Computed values

[HSE06-D3(BJ)//r²SCAN+rVV10] sixfold-coordinated site on GaF3(01-12), reaction Ga* + F* + HCOOH(g) → Ga(HCOO)* + HF(g) at a top Ga atom (originally bonded to 6 F), 2.01 nm² supercell (remark: not checked against measurements; a state may be metastable): reaction energy of the ligand's uptake = -1.05 eV
[ωB97M-V//r²SCAN+rVV10] fluorinated (-111) surface of monoclinic ZrO2 with 18.0 F atoms per nm², reaction ZrCl2* + F* + HCl(g) → ZrCl3* + HF(g) at a top Zr atom (originally bonded to 6 F; already out on the surface, 6.4 Å from its lattice site), rebuilt surface, 1.33 nm² simulation cell (remark: not checked against measurements; the surface has many rebuilt forms, and lower ones may exist; the surface is metastable, as it has a lower form): reaction energy of the ligand's uptake = 0.26 eV
[ωB97M-V//r²SCAN+rVV10] GaN(0001), with three Cl for every four top Ga atoms, reaction Ga(OiPr)* + Cl* + iPrOH(g) → Ga(OiPr)2* + HCl(g) at a top Ga atom (originally bonded to 3 N and 2 Cl), 1.05 nm² cell (remark: not checked against measurements; a state may be metastable; the polar slab has an unscreened field): reaction energy of the ligand's uptake = 0.70 eV
[HSE06-D3(BJ)//r²SCAN+rVV10] bare CoO(100), reaction CoCl2(PMe3)* + PMe3(g) → CoCl2(PMe3)2* at a top Co atom (originally bonded to 5 O), 1.42 nm² cell (remark: not checked against measurements; includes a rearrangement of the surface): reaction energy of the ligand's uptake = -0.71 eV